DFT results

| crystal | case | functional | remark | result |
|---|---|---|---|---|
| bare (110)-oriented tungsten surface | N atom (in N2; bonded to N, and to 3 W of the surface; one of 2 alike) of reacted N2O (split into N2 (on W) and O (on W)), coverage 0.88 per nm² | RPBE ΔSCF on r2SCAN+rVV10 geometries | its lab check passed, but had no case like this; other products may be lower | N 1s BE (vs. EF, one-point calibration to experiment) 398.48 eV |
| Si(100)-(2×1):H with H–Si–Si–H dimers | N atom (in C10H24MoN3; bonded to 2 C and Mo) of the adsorbed product of the step Si-H* + Mo(NtBu)2(NMe2)2 → Si-Mo(NtBu)2(NMe2)* + HNMe2, coverage 0.85 per nm² | r2SCAN ΔSCF on r2SCAN+rVV10 geometries | its lab check passed, but had no case like this; the product may have lower forms | binding energy Eb of the nitrogen 1s level with respect to the vacuum level of the surface without adsorbates (calibrated to one measured line) 403.20 eV |
| TiN(100) (clean surface) | surface N atom (bonded to 5 Ti, and to Mo of the adsorbate; level with the adsorbate-free surface's top heavy atom) beside the adsorbed product of the step MoO2Cl2 → MoO2Cl* + Cl*, coverage 0.86 per nm² | PBEsol ΔSCF on r2SCAN+rVV10 geometries | its lab check passed, but had no case like this; the product may have lower forms | N 1s BE (vs. EF, one-point calibration to experiment) 397.72 eV; N 1s core-level shift with respect to the substrate line 0.29 eV |
| β-Si3N4(0001) (6.0 NH2/nm², 6.0 NH/nm²) | N atom (in C7H13N2Zr; bonded to 2 H and Zr; donating an H bond to N) of the adsorbed product of the step N-Zr(C5H5)(NMe2)2* + NH3 → N-Zr(C5H5)(NH2)(NMe2)* + HNMe2 (earlier: ZrCp(NMe2)3 binds at N-H and loses NMe2 as HNMe2), coverage 0.67 per nm² | PBEsol ΔSCF on r2SCAN+rVV10 geometries | its lab check passed, but had no case like this; the product may have lower forms | binding energy Eb of the nitrogen 1s level with respect to the vacuum level of the surface without adsorbates (calibrated to one measured line) 401.36 eV; N 1s core-level shift with respect to the substrate line 0.81 eV |
| AlN(10-10) with one OH adsorbed at each top-layer Al site and one H at each top-layer N site | surface N atom (bonded to H and 3 Al; donating an H bond to O; 1.7 Å below the surface's top heavy atom; one of 6 alike) | HSE06 ΔSCF on r2SCAN+rVV10 geometries | its lab check passed, but had no case like this; the surface is metastable, as it has a lower form | vacuum-referenced N 1s core-level binding energy calibrated against one experimental peak 402.93 eV; N 1s core-level shift with respect to the substrate line 1.04 eV |
| α-quartz SiO2(0001) surface at a geminal hydroxyl coverage of 9.7 nm⁻² | N atom (in C11H25HfN3; bonded to 2 C and Hf) of reacted HfCp(NMe2)3 (turned into C11H25HfN3 (with H2 from the slab, on O)), coverage 0.70 per nm² | r2SCAN ΔSCF on r2SCAN+rVV10 geometries | its lab check passed, but had no case like this; other products may be lower | binding energy Eb of the nitrogen 1s level with respect to the vacuum level of the surface without adsorbates (calibrated to one measured line) 403.95 eV |
| InGaZnO4 (amorphous, 6.9 surface OH per nm²) | N atom (in C8H25N4Zr; bonded to 2 C and Zr, and to Ga of the surface) of reacted Zr(NMe2)4 (turned into C8H25N4Zr (with H from the slab, on Ga and O)), coverage 0.86 per nm² | PBEsol ΔSCF on r2SCAN+rVV10 geometries | its lab check passed, but had no case like this; one small patch, and a learned potential made the glass; the surface is metastable, as it has a lower form; other products may be lower | binding energy Eb of the nitrogen 1s level with respect to the vacuum level of the surface without adsorbates (calibrated to one measured line) 403.40 eV |
| bare CoSi2(111), ending in a Si-Co-Si trilayer | N atom (bonded to 2 C and Hf, and to Si of the surface; one of 3 alike) of intact adsorbed Hf(NEtMe)4, coverage 0.91 per nm² | PBEsol ΔSCF on r2SCAN+rVV10 geometries | its lab check passed, but had no case like this | N 1s BE (vs. EF, one-point calibration to experiment) 399.05 eV |
| GaN(10-10) with one OH adsorbed at each top-layer Ga site and one H at each top-layer N site | surface N atom (bonded to 4 Ga; 2.6 Å below the surface's top heavy atom; one of 6 alike) | PBEsol ΔSCF on r2SCAN+rVV10 geometries | its lab check passed, but had no case like this | vacuum-referenced N 1s core-level binding energy calibrated against one experimental peak 402.43 eV; N 1s core-level shift with respect to the substrate line 0.10 eV |
| distorted, bare (100) slab of cubic TaN | N atom (bonded to 2 C and Si, and to Ta of the surface; one of 2 alike) of intact adsorbed SiMe2(NMe2)2, coverage 0.65 per nm² | r2SCAN ΔSCF on r2SCAN+rVV10 geometries | its lab check passed, but had no case like this; the thin slab distorts; the surface is metastable, as it has a lower form; partly dissociated, with a bond stretched by over 18%; the slab is probably too thin, so it may be 0.4 eV off; the hole is probably overscreened in this small cell | N 1s BE (vs. EF, one-point calibration to experiment) 399.37 eV; N 1s core-level shift with respect to the substrate line 0.95 eV; N 1s XPS shift due to final-state effects, measured from the substrate's own peak 1.37 eV |
| bare (0001)-oriented ruthenium surface | N atom (bonded to 3 C, and to Ru of the surface) of intact adsorbed NMe3, coverage 0.99 per nm² | RPBE ΔSCF on r2SCAN+rVV10 geometries | its lab check passed, but had no case like this | N 1s BE (vs. EF, one-point calibration to experiment) 400.16 eV |
| unpassivated germanium (100) in the p(2×2) tilted-dimer structure | N atom (in C6H18HfN3; bonded to 2 C and Hf, and to Ge of the surface) of the adsorbed product of the step Hf(NMe2)4 → Hf(NMe2)3* + NMe2*, coverage 0.78 per nm² | r2SCAN ΔSCF on r2SCAN+rVV10 geometries | its lab check passed, but had no case like this; the product may have lower forms | binding energy Eb of the nitrogen 1s level with respect to the vacuum level of the surface without adsorbates (calibrated to one measured line) 403.90 eV |